DFT results

hcp Ni(10-11) slab, 3.7 Å thin film by r²SCAN => electron work function 4.92 eV [experiment: Ni (Fm-3m): work function 5 eV (approximate, surface before oxidation)]
tetragonal Co2PdAl3 intermetallic [No. 123], (110) facet, 4.0 Å thin film by HSE (remark: doubtful) => electron work function 4.60 eV